Calculated properties

| compound | symmetry | system | functional | remark | ionization energy [eV] |
|---|---|---|---|---|---|
| Ca$_2$BiFeO$_6$ (110) surface | C2/m, #12 | terminated by half a layer of Bi over O, from the bulk band edges | r2SCAN+U | - | 4.51 |
| Ag$_2$MgSnS$_4$ (112) surface | I-4, #82 | terminated by half a layer of S over 2 S and Ag$_2$MgSn, from the bulk band edges | r2SCAN | - | 6.48 |
| C14H6K2O18Tb2 | P-1 | (001) surface, ending in O over O and C, from the bulk band edges | HSE06 | 4f levels left out | 7.95 |
| BiCr$_3$(BO$_3$)$_4$ (11-23) surface | R32, #155 | terminated by O (out of BO) over half a layer of O and Cr, from the bulk band edges | HSE06 | - | 6.53 |
| anti-Ruddlesden-Popper Sr$_4$P$_2$O (001) surface | - | terminated by Sr over P, from the bulk band edges | r2SCAN+rVV10 | - | 3.48 |
| AgRuO$_3$ (10-14) surface | R-3, #148 | terminated by O over O and RuO, from the bulk band edges | HSE06 | - | 6.58 |
| GeAsTe$_3$ (10-13) surface | P-31m, #162 | terminated by Te over Te, half a layer of Ge, Te, As, Te and Te, from the bulk band edges | r2SCAN+rVV10 | - | 4.77 |
| Y$_2$(SO$_4$)$_3$ (0001) surface | R-3c, #167 | terminated by Y over 3 O, from the bulk band edges | r2SCAN | - | 7.50 |
| SrCaO$_2$ (001) surface | I4$_1$/amd, #141 | terminated by O over SrCa, from the bulk band edges | r2SCAN | - | 4.05 |
| Na$_3$MgHP$_2$O$_8$ (001) surface | P-1, #2 | terminated by half a layer of NaH over O, from the bulk band edges | HSE06 | - | 6.94 |
| Sr$_5$Sb$_3$F (001) surface | I4/mcm, #140 | terminated by half a layer of SbF over 2 Sr, from the bulk band edges | HSE06 | - | 4.07 |
| BaSbSe$_2$F (001) surface | P-1, #2 | terminated by Se over Sb$_2$Se, from the bulk band edges | r2SCAN+rVV10 | - | 5.72 |
| anti-Ruddlesden-Popper Ca$_4$P$_2$O (103) surface | - | terminated by half a layer of Ca over P, from the bulk band edges | HSE06 | - | 2.41 |
| SrZnNi(PO$_4$)$_2$ (010) surface | P-1, #2 | terminated by Zn over O, O, O, P and O, from the bulk band edges | HSE06 | - | 7.97 |
| Sr$_8$RhSi$_2$O$_{14}$ (20-1) surface | C2, #5 | terminated by O over SiO, from the bulk band edges | r2SCAN | - | 4.66 |
| InPS$_4$ (001) surface | I-4, #82 | terminated by half a layer of In over 2 S, from the bulk band edges | r2SCAN | - | 6.83 |
| C$_8$H$_{12}$MgN$_2$O$_8$ (010) surface | P2$_1$/c, #14 | terminated by O (out of CO) over O, half a layer of H, C (out of CO), 2 C, 2 H, CH$_3$ON, MgO$_2$, CH$_3$ON, 2 H, 2 C, CO, O, 2 H, O, CO and 2 C, from the bulk band edges | r2SCAN+rVV10 | - | 8.22 |
| SnS$_2$O$_6$F$_2$ (100) surface | P2$_1$/c, #14 | terminated by O (out of SnO) over Sn (out of SnO) and O, from the bulk band edges | HSE06 | - | 7.42 |
| C$_3$H$_{12}$NNaO$_8$P$_2$ (001) surface | P-1, #2 | terminated by H over O (out of HO), H (out of HO), HO and 2 H, from the bulk band edges | HSE06 | - | 6.21 |
| BaMgMnF$_7$ (12-1) surface | P2$_1$/c, #14 | terminated by half a layer of F over half a layer of F and F, from the bulk band edges | HSE06 | - | 8.60 |
| omeiite (OsAs$_2$) | - | (101) slab, terminated by As over Os, from the bulk band edges | HSE06 | - | 5.19 |
| ilmenite-type CuVO$_3$ (0001) surface | R-3, #148 | terminated by Cu over 3 O, from the bulk band edges | r2SCAN | - | 4.83 |
| SrSnS$_3$ (001) surface | Pnma, #62 | terminated by S over Sn, from the bulk band edges | r2SCAN | - | 7.02 |
| Ba$_3$W$_2$O$_9$ (10-11) surface | R-3c, #167 | terminated by O (out of BaO$_2$) over BaO (out of BaO$_2$) and O, from the bulk band edges | HSE06 | - | 7.27 |